According to r2SCAN+rVV10, Ta3NbRh4In2 in Amm2 (remark: doubtful: it includes the strain energy of another functional's geometry) has a ΔH_mix relative to Ta2Rh2In (I4/mmm) and Nb2Rh2In (I4/mmm) of 1.796 meV atom⁻¹.